[r²SCAN] CrPtAl [P63/mmc]: E_f = -0.73 eV atom⁻¹
[r²SCAN] Gd3InO6 (gadolinium indium oxide) [R-3, rhombohedral]: density ρ = 7.53 g/cc, E_compound − E_competing phases = 8 meV atom⁻¹, cohesive energy Ec = 6.39 eV atom⁻¹
[r²SCAN] Y3CBi [Cmmm, orthorhombic]: magnetic moment = 0.00 μ_B/atom
[r²SCAN] LiVAs [P4/nmm]: density ρ = 4.57 g/cc, E_compound − E_competing phases = 19 meV atom⁻¹, cohesive energy Ec = 3.73 eV atom⁻¹, DOS at the Fermi level = 0.03 per eV per atom
[r²SCAN] Bi2GeO5 [Cmc21, orthorhombic]: density ρ = 8.09 g/cc, E_compound − E_competing phases = 9 meV atom⁻¹, cohesive energy Ec = 4.36 eV atom⁻¹
[r²SCAN] Na4SiO4 [P-1, triclinic]: magnetic moment = 0.00 μ_B/atom
[r²SCAN] Hf2CN [R-3m, rhombohedral]: average volume per atom = 12.0 Å³/atom
[r²SCAN+U] CuCdMn2O6 [C2/m]: magnetic moment = 0.00 μ_B/atom